DFT results

fergusonite LaNbO4 (C2/c) by r²SCAN => energy of formation -3.44 eV/atom
CsSc2S3 (P-3m1) by r²SCAN+rVV10 => energy of formation -2.06 eV/atom
Bi2GeTe5 (P-1) by r²SCAN+rVV10 => energy of formation -0.08 eV/atom
AgS (Pbca) by r²SCAN+rVV10 => energy of formation -0.05 eV/atom
half-Heusler titanium cobalt antimonide by PBEsol => energy of formation -0.71 eV/atom
Ba3Pb2O3 (I4/mmm) by r²SCAN+rVV10 => energy of formation -2.01 eV/atom
CuMo2O6 (P-1) by r²SCAN+U => energy of formation -1.65 eV/atom
InTa2WSe6 (P-6) by r²SCAN+rVV10 => energy of formation -0.74 eV/atom
Mg10Ni5Sc4O21 (C2/m) by HSE06 => energy of formation -2.67 eV/atom
BiRhHf15Ti7O48 (Cmm2) by r²SCANh => energy of formation -3.40 eV/atom
Ir2VAl (Fm-3m) by r²SCAN => energy of formation -0.71 eV/atom
Cs2In2SiSe6 (I4/mcm) by r²SCAN+rVV10 => energy of formation -0.98 eV/atom